formula, space group, case, functional, remark, result
Zr2PdSe6, "C2/m, #12", -, BEEF-vdW, -, density of states within about 0.2 eV of the Fermi level 0.346 states/eV per atom
Sc4SeTe5, "C2/m, #12", "P_{Se}, 1 of 4 replaced", HSE06, -, density of states within about 0.4 eV of the Fermi level 0.170 states/eV per atom
SrZn3Ga, "I4mm, #107", "neutral V_{Zn} (5-fold site), 25 atoms per supercell", HISS, -, density of states within about 0.4 eV of the Fermi level 0.363 states/eV per atom
OsO2Cl2, -, "neutral Os-on-Cl antisite in a sheet, 20-atom cell", LDA, doubtful, work function 6.5 eV
NiO2, -, 2D form, HSEsol, -, electron affinity 6.7 eV
Ta4Mo (10-11) surface, "R-3m, #166", 11.5 Å thin film, r2SCAN, -, density of states within about 0.2 eV of the Fermi level 0.970 states/eV per atom
MgW4Ir5, P4/mmm, "Ta substituting for W (site 1 of 2), 1 in 16", PBEsol, -, substitution energy -0.5 eV
Ru5Ni3, P3m1, "Cu substituting for Ru (site 2 of 5), 5% Cu", r2SCAN-L, doubtful, net spin moment of the cell 2.741 μB
TaNb2W2Mo (010) surface, "Amm2, #38", 6.8 Å thin film, r2SCAN+SOC, -, work function 4.8 eV
Au3NbTe4, "P-43m, #215", "As_{Te}, 1 of 16 replaced", HSE06, -, calculated widest gap near the Fermi level 1.418 eV; calculated gap between filled and empty levels 0.000 eV
CsScMnBr6, P312, -, rSCAN, -, largest spin moment on one atom 4.548 μB
TiTaIr2, "P4/mmm, #123", "Mo_{Ta}, 1 of 8 replaced", r2SCAN+D3(BJ), -, substitution energy 0.8 eV
Ti8AlSb2, C2/m, "(100) surface, 13.3 Å film", r2SCAN, -, density of states within about 0.2 eV of the Fermi level 1.166 states/eV per atom
CaPd4Ge2, "P4_2/mnm, #136", "Ag_{Pd}, 1 of 16 replaced", r2SCAN, -, density of states within about 0.4 eV of the Fermi level 0.438 states/eV per atom
Hf3VO8, "C2/m, #12", "neutral H_{i}, 36-atom cell, μi = μi(pure element)", r2SCAN+rVV10, doubtful: it includes the strain energy of another functional's geometry, formation energy -0.3 eV
Mg3Zr2 (0001) surface, "R-3m, #166", 12.9 Å thin film, r2SCAN+SOC, -, calculated band gap 0.0 eV
CoIrAl2O8, "Immm, #71", -, r2SCAN, -, formation energy -1.9 eV per atom
Y2RuNi (110) surface, "P4/mmm, #123", 7.1 Å thin film, LDA, doubtful: it includes the strain energy of another functional's geometry, surface energy 1.9 J/m²
LaRuSn (001) surface, "C2/m, #12", 5.0 Å thin film, r2SCAN, -, density of states within about 0.2 eV of the Fermi level 0.304 states/eV per atom
Ta3W3S6SbTe5, "P31m, #157", close dopant pair, r2SCAN+rVV10+SOC, -, density of states within about 0.4 eV of the Fermi level 0.420 states/eV per atom
PbTe2 (001) surface, "Pa-3, #205", 11.4 Å thin film, r2SCAN, -, ionization energy 4.4 eV
Ti5InBi2 (100) surface, "I4/mcm, #140", 10.6 Å thin film, r2SCAN+SOC, -, density of states within about 0.2 eV of the Fermi level 1.047 states/eV per atom
Nb6Mn5Ru, Immm, "(001) surface, 12.9 Å film", r2SCAN, -, density of states within about 0.2 eV of the Fermi level 0.624 states/eV per atom
SnNi3S2Se2, "C2, #5", -, vdW-DF, -, density of states within about 0.4 eV of the Fermi level 0.795 states/eV per atom